At the r2SCAN meta-GGA level, HgCdGeO4 (Cmcm) shows an energy offset between the first and second valence bands of 0.16 eV.
According to r2SCAN+rVV10, C6H3N3O9 (P21) has an energy offset between the first and second valence bands of 0.08 eV.
At the r2SCAN meta-GGA level, SrCuAlSe3 (P21/m) shows an energy offset between the first and second valence bands of 0.49 eV.
According to r2SCAN meta-GGA, Ag2HgGeF8 (P2/m) has an energy offset between the first and second valence bands of 0.03 eV.
At the r2SCAN meta-GGA level, Bi4Ge3O12 (I-43d) shows an energy offset between the first and second valence bands of 0.00 eV.
According to r2SCAN+rVV10, BSF (Amm2) has an energy offset between the first and second valence bands of 1.64 eV.
At the r2SCAN+rVV10 level, C15H12F3N3 (P-1) shows an energy offset between the first and second valence bands of 0.00 eV.
At the r2SCAN+rVV10 level, Cs2MgBr4 (I4/mmm) shows an energy offset between the first and second valence bands of 0.00 eV.
According to r2SCAN meta-GGA, LiHfIrSi (F-43m) has an energy offset between the first and second valence bands of 0.00 eV.
At the r2SCAN meta-GGA level, La2MgO2Se2 (P-4m2) shows an energy offset between the first and second valence bands of 0.00 eV.
According to r2SCAN meta-GGA, Ba2HgF6 (Immm) has an energy offset between the first and second valence bands of 0.06 eV.
According to r2SCAN+rVV10, PtSn3S8 (R-3m) has an energy offset between the first and second valence bands of 0.06 eV.
According to r2SCAN meta-GGA, Rb2CeTe3O12 (R-3m) has an energy offset between the first and second valence bands of 0.00 eV.
At the r2SCAN+rVV10 level, BaPdCl4 (Pbcn) shows an energy offset between the first and second valence bands of 0.00 eV.
According to r2SCAN meta-GGA, AgAsTeO6 (P-31c) has an energy offset between the first and second valence bands of 0.00 eV.
At the r2SCAN+rVV10 level, C2HO2Cl3 (P21/c) shows an energy offset between the first and second valence bands of 0.00 eV.
According to r2SCAN+rVV10, vacancy-ordered double perovskite rubidium hafnium chloride has an energy offset between the first and second valence bands of 0.00 eV.
At the r2SCAN meta-GGA level, Cs2Na(NH2)3 (P42/m) shows an energy offset between the first and second valence bands of 0.00 eV.
According to r2SCAN+rVV10, Ca2BiAt (R-3m) has an energy offset between the first and second valence bands of 0.00 eV.
According to r2SCAN+rVV10, C12H16AgBF4N4O2 (P-4) has an energy offset between the first and second valence bands of 0.00 eV.
At the r2SCAN meta-GGA level, RbInAs2O7 (P-1) shows an energy offset between the first and second valence bands of 0.00 eV.
At the r2SCAN meta-GGA level, Pb3Zn3WO6(PO4)2 (P321) shows an energy offset between the first and second valence bands of 0.00 eV.
According to r2SCAN meta-GGA, BaCaGeO4 (P21/m) has an energy offset between the first and second valence bands of 0.23 eV.
At the r2SCAN meta-GGA level, BaCu2O2 (I41/amd) shows an energy offset between the first and second valence bands of 0.07 eV.
According to r2SCAN meta-GGA, La4Cu4O4Se3S (P4mm) has an energy offset between the first and second valence bands of 0.00 eV.
At the r2SCAN+rVV10 level, CsInSnI4 (I4mm) shows an energy offset between the first and second valence bands of 1.60 eV.
According to r2SCAN+rVV10, LiGaI3 (P21/m) has an energy offset between the first and second valence bands of 0.00 eV.
According to r2SCAN meta-GGA, KAl2O2(PO4) (C2/c) has an energy offset between the first and second valence bands of 0.15 eV.
At the r2SCAN+rVV10 level, Cs3Ge2Cl7 (I4/mmm) shows an energy offset between the first and second valence bands of 0.53 eV.
At the r2SCAN+rVV10 level, C6H6N4O4 (P-1) shows an energy offset between the first and second valence bands of 0.07 eV.
At the r2SCAN meta-GGA level, CaBiO(CO3)F (Pcca) shows an energy offset between the first and second valence bands of 0.00 eV.
At the r2SCAN+rVV10 level, (NH4)3P3O6N3H3·H2O (P21) shows an energy offset between the first and second valence bands of 0.00 eV.